First-principles data

Within EAM (force field), the (0001) surface of PbTi3 (P63/mmc) (4.7 Å film) is found to have a surface energy σ of 0.79 J/m2.
Within PET-OMat-S (machine-learned potential), a (001) slab of B31 NiSi (5.6 Å film) is found to have a surface energy σ of 1.79 J/m2.
A (100) slab of MnP-type PtSi (5.6 Å film) was studied in GGA-PBEsol, where its surface energy σ equals 1.75 J/m2.
A (100) slab of In2AlP3 (I-4m2) (6.1 Å film) was studied in SevenNet-0 (machine-learned potential), where its surface energy σ equals 0.61 J/m2.
Within PET-OMat-S (machine-learned potential), the (001) surface of MnP-type ZrTe (Pnma) (10.5 Å film) is found to have a surface energy σ of 0.88 J/m2.
Within MACE-MPA-0 (machine-learned potential), a (110) slab of Fe2PtNi (Pmmm) (8.5 Å film) is found to have a surface energy σ of 1.82 J/m2.
A (10-10) slab of NiAs-type RhBi (7.2 Å film) was studied in GGA-PBE, where its surface energy σ equals 0.76 J/m2.
A (11-20) slab of TiAl (P-6m2) (4.3 Å film) was studied in GGA-PBE (remark: doubtful: it includes the strain energy of another functional's geometry), where its surface energy σ equals 1.51 J/m2.
A (010) slab of SiO2 (Pna21) (14.3 Å film) was studied in PW91, where its surface energy σ equals 2.05 J/m2. Experiment gives SiO2 (phase not stated) a mean surface energy of 0.287 J/m² (surface free energy in vacuo).
Within r²SCAN, the (100) surface of VNbO4 (I-4m2) (7.8 Å film) (remark: doubtful: it includes the strain energy of another functional's geometry) is found to have a surface energy σ of 0.79 J/m2.
A (11-20) slab of BAlN2 (P3m1) (7.1 Å film) was studied in GGA-PBEsol, where its surface energy σ equals 1.14 J/m2.
Within GGA-PBEsol, a (110) slab of ordered Hf0.5Ti0.5GeSi (F222) (8.6 Å film) is found to have a surface energy σ of 2.14 J/m2.
The (010) surface of orthorhombic CaCl2 (Pnnm) (13.0 Å film) was studied in r2SCAN+D3(BJ) (remark: doubtful: it includes the strain energy of another functional's geometry), where its surface energy σ equals 0.41 J/m2.
Within GGA-PBE, the (100) surface of CdHgTe2 (Pmn21) (9.2 Å film) (remark: doubtful: it includes the strain energy of another functional's geometry) is found to have a surface energy σ of 0.12 J/m2.
Within PET-MAD-S 1.6 (machine-learned potential), a (010) slab of TaWGe2Si2 (Amm2) (4.6 Å film) is found to have a surface energy σ of 1.82 J/m2.
Within r²SCAN, the (100) surface of GaAlAs2 (Pmn21) (6.0 Å film) is found to have a surface energy σ of 0.84 J/m2.
Within PBE+D3, a (11-20) slab of CuPt-ordered In0.5Al0.5P (R3m) (6.1 Å film) (remark: doubtful: it includes the strain energy of another functional's geometry) is found to have a surface energy σ of 0.93 J/m2.
A (110) slab of cubic Mg2Si (9.0 Å film) was studied in GGA-PBE, where its surface energy σ equals 0.78 J/m2.
Within PET-MAD-S 1.6 (machine-learned potential), a (10-10) slab of wurtzite MgSe (P63mc) (18.3 Å film) is found to have a surface energy σ of 0.50 J/m2.
A (100) slab of ZrTiCoSi2 (I-4m2) (5.6 Å film) was studied in GGA-PBEsol, where its surface energy σ equals 2.03 J/m2.
Within PET-OMat-S (machine-learned potential), a (110) slab of NbN (I41md) (5.1 Å film) is found to have a surface energy σ of 2.54 J/m2.
Within GGA-PBEsol, a (10-10) slab of Sc2InN3 (P-3m1) (8.5 Å film) (remark: doubtful: it includes the strain energy of another functional's geometry) is found to have a surface energy σ of 2.85 J/m2.
Within LDA, a (110) slab of B1 InSe (8.4 Å film) (remark: doubtful: it includes the strain energy of another functional's geometry) is found to have a surface energy σ of 0.45 J/m2.
Within GGA-PBEsol, a (010) slab of ordered Sn0.5Ge0.5S (Cm) (3.9 Å film) is found to have a surface energy σ of 0.20 J/m2.
A (001) slab of C54 TiSi2 (Fddd) (8.5 Å film) was studied in GGA-PBEsol, where its surface energy σ equals 2.14 J/m2.
A (11-20) slab of Al2CO (P-6m2) (8.6 Å film) was studied in r2SCAN+rVV10 (remark: doubtful: it includes the strain energy of another functional's geometry), where its surface energy σ equals 1.58 J/m2.
A (11-20) slab of ordered KCl0.6Br0.4 (R-3m) (4.5 Å film) was studied in PET-MAD-S 1.6+D3(BJ) (machine-learned potential), where its surface energy σ equals 0.33 J/m2.
Within PW91, a (110) slab of zinc-blende CdTe (11.7 Å film) (remark: doubtful: it includes the strain energy of another functional's geometry) is found to have a surface energy σ of 0.20 J/m2.
A (110) slab of ordered InBr0.5I0.5 (Amm2) (9.8 Å film) was studied in GGA-PBE (remark: doubtful: it includes the strain energy of another functional's geometry), where its surface energy σ equals 0.05 J/m2.
The (11-20) surface of Co2NiSi6 (P-3m1) (5.6 Å film) was studied in LDA (remark: doubtful: it includes the strain energy of another functional's geometry), where its surface energy σ equals 2.02 J/m2.
A (11-20) slab of FeNiSe2 (P-3m1) (5.4 Å film) was studied in r²SCAN (remark: doubtful: it includes the strain energy of another functional's geometry), where its surface energy σ equals 0.60 J/m2.
The (10-10) surface of wurtzite BeO (P63mc) (14.0 Å film) was studied in MACE-MPA-0 (machine-learned potential), where its surface energy σ equals 1.41 J/m2.